DFT results

| formula | space group | case | theory | remark | result |
|---|---|---|---|---|---|
| ScZr3Sn2 | P-4m2 | neutral Zr vacancy (8-fold site), 24-atom cell, from the pure elements | LDA | doubtful: it includes the strain energy of another functional's geometry | energy of formation 1.60 eV |
| Y6Li2Cu10Sn3Ge9 | P1 | close dopant pair | PET-OMat-S (machine-learned potential) | - | E_int of the pair (< 0 for attraction) -0.071 eV |
| Y4Bi3 | I-43d | neutral Y self-interstitial (Y_i), 28-atom supercell, Y-rich conditions | mBEEF | doubtful: it includes the strain energy of another functional's geometry | energy of formation 3.18 eV |
| CaMgAuAl | C2/m | (110)-oriented surface, t_film = 8.1 Å | PBEsol | - | E_vac − E_F 3.98 eV |